First-principles data

orthorhombic B7Co3Cr3Fe (No. 63) | DFT-PBE | E_f: -0.33 eV atom⁻¹
Ca2BiTaO6 (Pmm2) | rev-vdW-DF2 | E_f: -2.57 eV atom⁻¹
MnFeAs2O6 (Cm) | DFT-PBE | E_f: -1.25 eV atom⁻¹
Ta5Nb3C8 (R-3m) | MACE-MPA-0 (machine-learned potential) | E_f: -0.61 eV atom⁻¹
cubic Co3Fe4Pd (No. 229) | PET-OMat-S (machine-learned potential) | E_f: 0.04 eV atom⁻¹
trigonal C2Cs2Pt (No. 164) | DFT-PBEsol | E_f: -0.05 eV atom⁻¹
tetragonal Er2EuPt2 (No. 127) | PBE+U | E_f: -0.95 eV atom⁻¹
trigonal AgAuSn2 (No. 164) | DFT-PBEsol (remark: doubtful: it includes the strain energy of another functional's geometry) | E_f: -0.12 eV atom⁻¹
Cs2MoNaF6 (Fm-3m) | DFT-r2SCAN | E_f: -2.95 eV atom⁻¹
monoclinic Au6NaRbS4 (No. 8) | DFT-PBE | E_f: -0.29 eV atom⁻¹
monoclinic ordered InSe0.875S0.125 (No. 6) | r²SCAN+D4 (remark: doubtful: it includes the strain energy of another functional's geometry) | E_f: -0.68 eV atom⁻¹
Mg6SSe5 (Cm) | PET-OMAD-S (machine-learned potential) | E_f: -1.25 eV atom⁻¹
GaAl2P2As (Cm) | SevenNet-l3i5 (machine-learned potential) | E_f: -0.53 eV atom⁻¹
tetragonal LaNi2SiZn (No. 107) | PET-OMat-S (machine-learned potential) | E_f: -0.55 eV atom⁻¹
rhombohedral ordered Sn0.1Ge0.2Si0.7 (No. 160) | PET-OMat-S (machine-learned potential) | E_f: 0.08 eV atom⁻¹
rhombohedral CuO3Ta (No. 167) | MACE-MPA-0 (machine-learned potential) | E_f: -2.14 eV atom⁻¹
monoclinic B4Ti3V (No. 6) | PET-OMat-S (machine-learned potential) | E_f: -0.84 eV atom⁻¹
trigonal MoN2Nb (No. 156) | DFT-PBE (remark: doubtful: it includes the strain energy of another functional's geometry) | E_f: -0.44 eV atom⁻¹
trigonal SSe5Sn4Te2 (No. 156) | PET-OMat-S (machine-learned potential) (remark: doubtful: it includes the strain energy of another functional's geometry) | E_f: -0.24 eV atom⁻¹
monoclinic ordered GaP0.2As0.8 (No. 8) | PBEsol+D3(BJ) (remark: doubtful: it includes the strain energy of another functional's geometry) | E_f: -0.30 eV atom⁻¹
rhombohedral Br2I2PbSn (No. 160) | rev-vdW-DF2 | E_f: -0.98 eV atom⁻¹
monoclinic Ga5N6Y (No. 10) | DFT-PBEsol | E_f: -0.40 eV atom⁻¹
trigonal ordered MoS1.5Se0.5 (No. 156) | DFT (LDA) (remark: doubtful: it includes the strain energy of another functional's geometry) | E_f: -1.00 eV atom⁻¹
tetragonal P2SZn4 (No. 123) | DFT-PBE | E_f: -0.01 eV atom⁻¹
trigonal Cu2GaInO4 (No. 164) | SevenNet-l3i5 (machine-learned potential) | E_f: -1.20 eV atom⁻¹
trigonal Cd2ClP (No. 156) | DFT-PBEsol (remark: doubtful) | E_f: -0.33 eV atom⁻¹
hexagonal AgS3Ti3 (No. 194) | DFT (LDA) | E_f: -0.96 eV atom⁻¹
trigonal In4S2SeTe (No. 156), P3m1 order with 0% unlike pairs | PBE+D3(BJ) | E_f: -0.45 eV atom⁻¹
GaAl3As3Sb (R3m) | DFT (LDA) | E_f: -0.35 eV atom⁻¹
orthorhombic AgH2AlCO5 (No. 74) | PBEsol+D3(BJ) (remark: doubtful: it includes the strain energy of another functional's geometry) | E_f: -1.55 eV atom⁻¹
rhombohedral Co9MoTa2 (No. 160) | MACE-MPA-0 (machine-learned potential) | E_f: -0.16 eV atom⁻¹
hexagonal Fe6GaSn (No. 187) | DFT-PBEsol (remark: doubtful: it includes the strain energy of another functional's geometry) | E_f: -0.03 eV atom⁻¹